Computed values

## Ru (P6$_{3}$/mmc), self-supporting film (orientation (0001), thickness 1.71 nm), thickness: 8 atomic layers, top-side adsorbate: ordered N at 7.9 atoms/nm², temperature: 300 K, transport direction: [1$\bar{1}$00]
PBEsol on rescaled r²SCAN geometries results
remark: not checked against measurements
ballistic Landauer conductance per unit width at μ − E$_{F}$ = -0.2 eV: 28.3 G₀/nm
ballistic Landauer conductance per unit width at μ − E$_{F}$ = -0.1 eV: 28.6 G₀/nm
ballistic Landauer conductance per unit width at μ − E$_{F}$ = +0.1 eV: 29.4 G₀/nm
ballistic Landauer conductance per unit width at μ − E$_{F}$ = +0.2 eV: 30.8 G₀/nm

## amorphous SiO2 with 4.1 OH per nm², reaction [C4H10O2Si]H* + HfCl4 → [C4H10O2Si]HfCl3* + HCl at a full inhibitor layer of butyltrihydroxysilane (bound by Si(nBu)(OH)3 + H* → SiC4H11O2* + H2O; 2.8 per nm²), 1.45 nm² cell
r²SCAN+rVV10 results
remark: one patch of a glass that a learned potential made; the slab has a lower form
net Bader charge of the reacting O atom at the TS: -1.48 e
net Bader charge of the reacting H atom at the TS: 0.48 e
net Bader charge of the reacting Hf atom at the TS: 2.56 e
net Bader charge of the reacting Cl atom at the TS: -0.52 e

## amorphous In-Ga-Zn oxide (In:Ga:Zn = 1:1:4), Zn atom (bonded to 4 O at 1.95 to 2.00 Å), defect-free, quenched sample 3
HSE06 on r²SCAN geometries results
remark: such values missed their lab check; a learned potential made the glass
⁶⁷Zn quadrupole coupling constant (C_Q): 12.6 MHz

## Ga$_{2}$PdY (Cmcm), b > c > a
r2SCAN meta-GGA results
a-axis lattice constant: 4.409 Å
b: 10.111 Å
c-axis lattice parameter: 6.577 Å

## Al(N(CH$_{3}$)$_{2}$)2(Me-amd) on Al/Co-terminated CoAl(110), Me-amd: N,N'-dimethylacetamidinate
rev-vdW-DF2 results
remark: this method missed its lab check on binding energies
ΔG of adsorption at 200 °C and a pressure of 10 Pa, harmonic adsorbate model: -0.40 eV
ΔG of adsorption at 300 °C and a pressure of 10 Pa, harmonic adsorbate model: -0.03 eV
ΔG of adsorption at 400 °C and a pressure of 10 Pa, harmonic adsorbate model: 0.34 eV

## the third transition state in the aqueous cleavage of the Si-C bond of SiF3-CH3 (a cluster model of a low-k organosilicate) by HF2⁻, 6 further explicit waters, etchant at 1 mol/L, associative path; at this point: Si-C breaks and H transfer
B3LYP-D4/C-PCM results
Si(central)–C(leaving) bond length: 2.116 Å
absolute value of the imaginary frequency: 1191 cm^-1

## an extra Cd atom in organosilicate glass (SiCOH) with two methyl groups to three Si, charge 0, mean over cells' lowest sites
r2SCAN meta-GGA results
remark: this method missed its lab check; the glass is a bond-switching model
d$_{NN}$ of Cd: 3.10 Å

## Co$_{2}$Si$_{2}$Zr (I4/mmm), r2SCAN-optimized geometry
r²SCAN+SOC results
ρλ along the a axis at constant λ: 16.9 ×10⁻¹⁶ Ω m²
ρλ along the c axis at constant λ: 8.73 ×10⁻¹⁶ Ω m²
ρλ (constant λ, from direction-averaged σ): 12.9 ×10⁻¹⁶ Ω m²

## α-N$_{4}$Si$_{3}$, Fe$_{i}$ center
HSE06 hybrid DFT results
remark: a lower state may be missing; a further charge may be stable; this method missed its lab check
upper limit of the stable charge-state range: 2 e

## gaseous Ir(SiCl2F)F5
ωB97X-D3(BJ) results
remark: a species has a lower, rearranged form
dipole moment μ: 3.45 D

## vacuum-separated HfO$_{2}$ (100) slab containing 6 cation planes and constructed from the antipolar orthorhombic structure (space group Pbca), top and bottom surfaces each with 2 O swapped for as many NH per 26 Å², Miller indices of the 10.0 × 5.2 × 5.0 Å cell
r²SCAN+rVV10 results
remark: not checked against measurements; sensitive to the arrangement of H; the k-mesh can miss a band edge
ionization energy averaged over both surfaces: 5.59 eV
mean of the top- and bottom-surface EAs: 1.90 eV
calculated electronic band gap (counting any surface states): 3.69 eV

## gas-phase ion-pair formation e⁻ + MnCpF → MnF⁺ + Cp⁻ + e⁻
ωB97M-V//ωB97X-D3(BJ) results
remark: not checked against measurements
thermochemical onset at 0 K: 9.49 eV

## wurtzite OZn (P6$_{3}$mc), F$_{O}$-Cu$_{Zn}$, charge +1, spin 1/2, about Cs symmetry, nucleus: O with 4 Zn at 1.97 to 1.98 Å, 5.05 Å from the atom with the most spin
PBEsol on HSE06 geometries results
a$_{iso}$(¹⁷O): -2.03 MHz
oxygen-17 anisotropic hyperfine constant b, defined by A∥ = a + 2b: -1.72 MHz
quadrupolar coupling constant χ of oxygen-17: -0.53 MHz
spin density integrated over the atom's Voronoi cell: 0.010 electrons

## gas-phase ion-pair formation e⁻ + MoCl3(OMe) → MoCl2(OMe)⁺ + Cl⁻ + e⁻
PBE0-D3(BJ)//ωB97X-D3(BJ) results
remark: not checked against measurements
thermochemical onset at 0 K: 7.85 eV

## amorphous InGaZnO$_{4}$ with a low mass density of 4.75 g cm⁻³, O atom (neighbours Ga at 1.84 Å (which has 3 O), Ga at 1.87 Å (4 O), In at 2.34 Å (5 O); 2.59 Å from the defect) at an O vacancy holding two H (charge 0; as two H on metals; the missing O was bonded to 2 In, 1 Ga and 1 Zn; nearest metals In at 2.0 Å, Ga at 2.3 Å, In at 2.5 Å, Zn at 2.5 Å and Zn at 3.4 Å)
r2SCAN meta-GGA results
remark: not checked against measurements; a learned potential made the glass; with the core hole its sign may differ
initial-state O 1s core-level binding energy shift relative to the O average in the defect-free film: -0.04 eV
initial-state contribution to the O 1s binding energy shift, referenced to the same atom with no defect present: -0.54 eV

## gaseous CdI, name: cadmium monoiodide
binary-encounter-Bethe (BEB) theory on Hartree-Fock orbitals with an ωB97M-V threshold results
remark: not checked against measurements
Maxwellian electron-impact ionization rate coefficient at T$_{e}$ = 2 eV: 8.5e-16 m³/s
Maxwellian electron-impact ionization rate coefficient at T$_{e}$ = 3 eV: 5.1e-15 m³/s
Maxwellian electron-impact ionization rate coefficient at T$_{e}$ = 5 eV: 2.5e-14 m³/s
Maxwellian electron-impact ionization rate coefficient at T$_{e}$ = 10 eV: 9.6e-14 m³/s